H_i defect in amorphous In-Ga oxide, cation ratio In:Ga = 2:1, Fermi level at the conduction band edge, relative to ½H₂ by DFT-r2SCAN (remark: a learned potential made the glass; not checked against measurements) → standard deviation over samples of the formation energy at the most stable site (charge +1) 0.09 eV, standard deviation over samples of the formation energy at the most stable site (charge -1, counting only the hydride at -1) 0.21 eV
O-site vacancy in 1:5 In:Ga amorphous oxide (cation atomic ratio), Fermi level at the conduction band edge, relative to ½O₂ by HSE06 (relaxed in HSE06) (remark: a learned potential made the glass; not checked against measurements) → standard deviation over samples of the formation energy at the most stable site (charge +2) 0.17 eV, standard deviation over samples of the formation energy at the most stable site (charge 0) 0.20 eV
interstitial H in non-crystalline In₂O₃, Fermi level at the conduction band edge, relative to ½H₂ by DFT-r2SCAN (remark: a learned potential made the glass; not checked against measurements) → standard deviation over samples of the formation energy at the most stable site (charge +1) 0.06 eV, standard deviation over samples of the formation energy at the most stable site (charge -1, counting only the hydride at -1) 0.24 eV
H interstitial in 5:1:6 (In:Ga:Zn) amorphous In-Ga-Zn oxide, Fermi level at the conduction band edge, relative to ½H₂ by HISS (remark: a learned potential made the glass; not checked against measurements) → standard deviation over samples of the formation energy at the most stable site (charge +1) 0.17 eV, standard deviation over samples of the formation energy at the most stable site (charge -1, counting only the hydride at -1) 0.20 eV
H interstitial in 1:1:2 (In:Ga:Zn) amorphous In-Ga-Zn oxide, Fermi level at the conduction band edge, relative to ½H₂ by DFT-r2SCAN (remark: a learned potential made the glass; not checked against measurements) → standard deviation over samples of the formation energy at the most stable site (charge +1) 0.14 eV, standard deviation over samples of the formation energy at the most stable site (charge -1, counting only the hydride at -1) 0.19 eV
H_i defect in amorphous Ga-Zn oxide, cation ratio Ga:Zn = 2:1, Fermi level at the conduction band edge, relative to ½H₂ by HISS (remark: a learned potential made the glass; not checked against measurements) → standard deviation over samples of the formation energy at the most stable site (charge +1) 0.17 eV, standard deviation over samples of the formation energy at the most stable site (charge -1, counting only the hydride at -1) 0.33 eV
an O vacancy in amorphous In-Ga oxide (In:Ga = 3:1), Fermi level at the conduction band minimum, against ½O2 by DFT-HSE06 (remark: a learned potential made the glass; not checked against measurements) → standard deviation over samples of the formation energy at the most stable site (charge +2) 0.24 eV, standard deviation over samples of the formation energy at the most stable site (charge 0) 0.12 eV
H_i defect in amorphous Ga-Zn oxide, cation ratio Ga:Zn = 1:5, Fermi level at the conduction band edge, relative to ½H₂ by DD-PBE0 (remark: a learned potential made the glass; not checked against measurements) → standard deviation over samples of the formation energy at the most stable site (charge +1) 0.13 eV, standard deviation over samples of the formation energy at the most stable site (charge -1, counting only the hydride at -1) 0.31 eV
H_i defect in amorphous In-Ga oxide, cation ratio In:Ga = 1:1, Fermi level at the conduction band edge, relative to ½H₂ by DFT-r2SCAN (remark: a learned potential made the glass; not checked against measurements) → standard deviation over samples of the formation energy at the most stable site (charge +1) 0.11 eV, standard deviation over samples of the formation energy at the most stable site (charge -1, counting only the hydride at -1) 0.17 eV
H_i defect in amorphous Ga-Zn oxide, cation ratio Ga:Zn = 5:1, Fermi level at the conduction band edge, relative to ½H₂ by HSE06 (relaxed in HSE06) (remark: a learned potential made the glass; not checked against measurements) → standard deviation over samples of the formation energy at the most stable site (charge +1) 0.27 eV, standard deviation over samples of the formation energy at the most stable site (charge -1, counting only the hydride at -1) 0.16 eV
V_O defect in amorphous In-Ga-Zn oxide, In/Ga/Zn = 3/2/1, Fermi level at the conduction band edge, relative to ½O₂ by DFT-r2SCAN (remark: a learned potential made the glass; not checked against measurements) → standard deviation over samples of the formation energy at the most stable site (charge +2) 0.24 eV, standard deviation over samples of the formation energy at the most stable site (charge 0) 0.35 eV
H_i defect in amorphous In-Zn oxide, cation ratio In:Zn = 2:1, Fermi level at the conduction band edge, relative to ½H₂ by HISS (remark: a learned potential made the glass; not checked against measurements) → standard deviation over samples of the formation energy at the most stable site (charge +1) 0.21 eV, standard deviation over samples of the formation energy at the most stable site (charge -1, counting only the hydride at -1) 0.25 eV
O-site vacancy in 1:2 In:Zn amorphous oxide (cation atomic ratio), Fermi level at the conduction band edge, relative to ½O₂ by DD-PBE0 (remark: a learned potential made the glass; not checked against measurements) → standard deviation over samples of the formation energy at the most stable site (charge +2) 0.28 eV, standard deviation over samples of the formation energy at the most stable site (charge 0) 0.25 eV